LiSbS2 (P4/mmm); HSE; heat of formation: -0.64 eV atom⁻¹
BaMoO4 (I41/amd); r²SCAN; heat of formation: -2.73 eV atom⁻¹; vs experiment: BaMoO4 (I41/a): formation enthalpy -373.8 kcal/mol (298 K)
Li2Be(CN2)2 (P42/nnm); HSE; heat of formation: -0.62 eV atom⁻¹
Zr3Co (Cmcm); r²SCAN; heat of formation: -0.14 eV atom⁻¹